Simulation summary

DFT-r2SCAN gives Mg substituting for Si at an undissociated screw dislocation in Si (Fd-3m, #227) (Burgers vector 1/2⟨110⟩, line along ⟨110⟩, core structure: glide set, reconstructed with a double period, one defect per 15.4 Å of line) a distance from Mg to its nearest atom (in the bulk, charge -1) of 2.51 Å, a Löwdin charge of Mg (in the bulk, charge -1) of 1.37 e and a Hirshfeld moment of Mg (in the bulk, charge -1) of 0.10 μB.
DFT-PBEsol gives Ag-site Mg impurity at the edge dislocation (b = 1/2⟨110⟩) in Ag (Fm-3m, #225) (slip vector 1/2⟨110⟩ on (111), line sense along ⟨112⟩, one defect per 9.9 Å of dislocation length) a distance from Mg to its nearest atom (at the core) of 2.78 Å, a Löwdin charge of Mg (at the core) of 0.93 e, a distance of its best site from the core's centre of 4.8 Å and an excess Voronoi volume of its best site in the clean core of 5.6 %.